With r2SCAN+rVV10, we obtain for α-PbO2-type SnO2 (stress-free, space group Pbcn) (remark: not checked against measurements; the α-PbO2-type cell's phonons weren't tested) a mean tin–ligand distance of 2.063 angstrom and an effective coordination number (ECN) of tin of 6.